Q: What does RPBE give for D022 TiAl₃ (remark: doubtful: it includes the strain energy of another functional's geometry)?
A: The ΔHf is -0.38 eV/atom.
When TiAl3 (I4/mmm) is measured, the formation enthalpy is -146.44 kJ/mol (298 K).

Task: estimate the SevenNet-l3i5 (machine-learned potential) result for rock-salt PbSe (Fm-3m).
Answer: ΔHf -0.57 eV/atom
When PbSe (Fm-3m) is measured, the formation enthalpy is -99.5 kJ/mol, or -0.516 eV/atom (298.15 K, recalculated from 473-573 K data, electrochemical cell).